Simulation summary

DFT (r2SCAN) run on Ti5MnFe4 (space group P4/mmm, no. 123) finished: site moments (Mn) = 1.09 μB
DFT (r2SCAN) run on NbVMnNi9 (space group R3m) finished: site moments (V) = 0.17 μB, site moments (Mn) = 3.78 μB
r²SCAN+U run on Mn3Fe2O8 (space group C2/m, no. 12) finished: site moments (Fe) = -3.39 μB
DFT (r2SCAN) run on Y2CuP (space group Amm2, no. 38) finished: site moments (Cu) = 0.04 μB
r²SCAN+U+rVV10 run on In3TiBr6 (space group P2_1/c, no. 14) finished: site moments (Ti) = 0.89 μB
r²SCAN+rVV10 run on Fr2EuCl4 (space group I4/mmm, no. 139) finished: site moments (Eu) = 6.83 μB
DFT (r2SCAN) run on Ba2VS4 (space group I4/mmm, no. 139) finished: site moments (V) = 1.09 μB
DFT (r2SCAN) run on U2VS6 (space group P2_1/c, no. 14) finished: site moments (U) = 1.77 μB, site moments (V) = 1.36 μB
DFT (r2SCAN) run on SrNpZrO6 (space group P-31c, no. 163) finished: site moments (Np) = 1.01 μB, site moments (O) = -0.04 μB
DFT (r2SCAN) run on U(BH4)3 (space group Fm-3c) finished: site moments (U) = 2.40 μB
r²SCAN+U run on dicesium uranium hexachloride (space group P-3m1, no. 164) finished: site moments (U) = 1.88 μB
r²SCAN+U+rVV10 run on Cs2TlTiBr6 (space group P-1, no. 2) finished: site moments (Ti) = 0.89 μB
DFT (r2SCAN) run on BaAgF6 (space group R-3m, no. 166) finished: site moments (Ag) = 0.46 μB, site moments (F) = 0.08 μB
r²SCAN+U+rVV10 run on KHgNiCl6 (space group C2, no. 5) finished: site moments (Hg) = -0.12 μB, site moments (Ni) = 1.62 μB
DFT (r2SCAN) run on Ni3Rh2Ir2 (space group C2/m, no. 12) finished: site moments (Rh) = 0.30 μB, site moments (Ir) = 0.24 μB
DFT (r2SCAN) run on CdNpF6 (space group R-3, no. 148) finished: site moments (Np) = 2.58 μB